Compound; Case; Theory; Remark; Defect formation energy for electrons exchanged with the electrode Fermi level, with respect to O2 and N2 molecules [eV]
O on N's site in a stack of monoclinic HfO2(010) between TiN(001) electrodes with 7.5 more O per nm²; N = 9.4×10¹³ cm⁻², inside the electrode at 4.4 Å from interface 1, first shell of 6 Ti; HSE06; "one site in one model; not checked against measurements"; -2.00